DFT results

formula & space group & case & method & remark & surface energy [J/m²] & expt. \\
\hline
Mo7CrTlRb7Sb8O48 & Cm, no. 8 & (2 0 1) surface plane, another cut, no spin & r²SCAN & perhaps lowered by a distortion & 0.9 & - \\
Ba3InRu2O9 & P63/mmc & (0001) surface & r²SCAN & - & 1.0 & - \\
Th3La5Ge6 & R3, no. 146 & (13-41) surface plane & r²SCAN & - & 1.1 & - \\
Sr6RhCu5As6 & P-62m & (11-23) surface & r²SCAN & - & 1.0 & - \\
In4Pd5Ti & Cmmm, no. 65 & (1 3 1) surface plane & r²SCAN & - & 1.0 & - \\
Ba2Sb7I & P213, no. 198 & (2 2 1) surface plane & r²SCAN & perhaps lowered by a distortion & 0.3 & - \\
Tc4NbTi3 & I4/mmm, no. 139 & (1 1 6) surface plane & r²SCAN & - & 2.9 & - \\
Mo2Ca2SrBa3O12 & P-4m2, no. 115 & (1 0 0) surface plane & r²SCAN & - & 1.1 & - \\
Zr2HfS & P42/n, no. 86 & (3 1 0) surface plane & r²SCAN & - & 1.6 & - \\
Bi3B4Br5 & P1, no. 1 & (1 -1 0) surface plane & r2SCAN+rVV10 & perhaps lowered by a distortion & 0.2 & - \\
Nd8O9Se3 & P21/m, no. 11 & (2 2 -1) surface plane & r²SCAN & - & 0.7 & - \\
GaAs & P31m, no. 157 & (10-10) surface plane & r2SCAN+rVV10 & - & 0.8 & GaAs (F-43m): surface energy = 0.87 J/m² ((110) face, fracture energy, fracture experiments) \\